Calculated properties

amorphous SiO$_{2}$ surface at a coverage of 4.1 OH per nm², C atom (bonded to 3 H and C; C-C 1.53 Å; one of 2 alike) of intact adsorbed Hf(NEtMe)4, areal coverage of 0.69 per square nanometer
functional: r2SCAN on r2SCAN+rVV10 geometries
remark: one small patch, and a learned potential made the glass; the surface is metastable, as it has a lower form; at best metastable, as a reacted form is lower
Q$_{Bader}$ of C (ground state): -0.03 e
QTAIM charge of C in the presence of the core hole, including the hole's charge: -1.10 e
increase in the adsorbate's Bader electron population with the core hole (an overestimate of the charge transfer): 0.06
spread of initial-state C 1s binding-energy shifts over like sites (maximum minus minimum): 0.13 eV